Formula; Symmetry; Method; Remark; CaF2–CaH2 mixing energy (Fm-3m endmembers as reference) [meV per atom]
Ca4H7F; #215; r²SCAN+rVV10; doubtful: it includes the strain energy of another functional's geometry; 0.164